DFT results

Compound; Symmetry; Case; Functional; Result
TiSn3S5Se3; P3m1; -2.4% uniaxial strain along [1-100]; PBE+D3(BJ); cell volume per atom 22.4 Å^3/atom
BiFeO3 (BFO); R3m, rhombohedral; at a pressure of 2.5 GPa; GGA-PBEsol; spin polarization near the Fermi level -64.55 %
HfGeSi2O8; I-4m2, tetragonal; at the lattice parameters of HfSnSi2O8; DFT-LDA; calculated E_gap 0.58 eV
Ga4Al2N3P3; Cm, monoclinic; -1.5% isotropic strain within the (100) plane; GGA-PBEsol; "cell parameter a 13.11 Å; unit-cell parameter b 3.454 Å; lattice parameter c 8.197 Å; ρ 4.339 g/cm^3; mean NN distance 2.055 Å; smallest first-neighbour distance of gallium 1.980 Å"
ordered In0.5Ga0.5Te; I222, orthorhombic; uniaxially strained by +0.75% along [100]; GGA-PBE; "cell parameter a 7.038 Å; unit-cell parameter b 8.354 Å; lattice parameter c 8.444 Å; ρ 5.883 g/cm^3; mean NN distance 2.911 Å; smallest first-neighbour distance of gallium 2.692 Å"
Ruddlesden-Popper Sr2MoO4; -; -; GGA-PBEsol; cell volume per atom 13.7 Å^3/atom
WTe2 (tungsten telluride); -; isolated sheet; GGA-PBE; calculated direct band gap 1.079 eV
InGaPAs; Cm; -0.75% uniaxial strain along [010]; revPBE; calculated direct band gap 0.504 eV